formula & case & method & remark & desorption energy of the etch product [eV] \\
\hline
fluorinated α-Al$_2$O$_3$(0001) with 15.3×10¹⁴ F/cm² & reaction AlBr3* → Al vacancy + AlBr3(g) at a top Al atom (originally bonded to 3 O and 3 F), 1.37 nm² surface cell & rev-vdW-DF2//r²SCAN+rVV10 & not checked against measurements & 0.78 \\
β-phase ZrF$_4$(100) & reaction Zr(NH3)* + 4 F* → Zr vacancy + ZrF4(NH3)(g) at a top Zr atom (originally bonded to 6 F), 1.54 nm² surface cell & ωB97M-V//r²SCAN+rVV10 & not checked against measurements & 4.03 \\